Calculated properties

According to BLYP+D3, CaSrGe [No. 216] has a formation energy of -0.8 eV/atom.